DFT results

compound & case & method & remark & (+1/-1) charge transition level above the a-In$_2$O$_3$ VBM [eV] \\
\hline
interstitial H near the interface of amorphous HfO2 on amorphous In2O3 & 6.8 Å into the amorphous In2O3 from interface 2, bonded to 1 O at charge +1, bonded to 2 In at charge -1 & DFT-r2SCAN & one site in one model; one charge is only metastable; its depth differs with its charge; the same calculation in HSE06 missed its lab check & 3.06 \\